Simulation summary

compound & functional & remark & ΔE$_{hop}$, easy direction [eV] & exchange diffusion barrier with a surface atom [eV] \\
\hline
isolated Ru adatom on Ru-doped Cu(100) (25% substitution in the first layer) & DFT-PBEsol & not checked against measurements; the added element's arrangement is assumed & 1.119 & 0.402 \\